DFT results

Crystal & Space group & Functional & Remark & E − E(P42/nmc) [meV/atom] \\
\hline
ferroelectric orthorhombic hafnium dioxide & - & DFT (PBE) & doubtful: it includes the strain energy of another functional's geometry & -23.81 \\
rutile titania & P42/mnm & DFT (PBEsol) & - & -95.94 \\
alpha-NaBH4 & F-43m & CHGNet 0.3.0+D3(BJ) (machine-learned potential) & - & 14.11 \\
ZrS2 & I41/amd & PET-OMAD-S (machine-learned potential) & - & -89.36 \\
anatase-type zirconium oxide & - & SevenNet-l3i5 (machine-learned potential) & - & -26.93 \\